DFT results

MgCdZn2S4 in P3m1, No. 156, (0001) plane strained biaxially by +1% by DFT (PBEsol) => out-of-plane strain normal to (0001) -0.752 %
Nb3V3Sn2 in R32, +1.6% biaxial strain in the (0001) plane by DFT-LDA => out-of-plane strain normal to (0001) -1.893 %
Li2TaNbO6 in R-3, No. 148, (0001) plane strained biaxially by -1.5% by DFT (PBEsol) => out-of-plane strain normal to (0001) 1.102 %
W2Mo in P-3m1, +1.5% biaxial strain in the (0001) plane by DFT (PBEsol) => out-of-plane strain normal to (0001) -1.188 %